{"formula": "Ge2S3Se", "sg": "Cm", "xc": "r2SCAN+rVV10", "calculated largest spacing between adjacent energy levels near the Fermi level [eV]": 1.863, "calculated occupied-unoccupied gap [eV]": 1.863}
{"formula": "Cd5HgSe5Te", "sg": "Cm", "case": "neutral selenium monovacancy (site 5 of 5), supercell of 36 atoms", "xc": "MVS", "calculated largest spacing between adjacent energy levels near the Fermi level [eV]": 1.970, "calculated occupied-unoccupied gap [eV]": 1.970}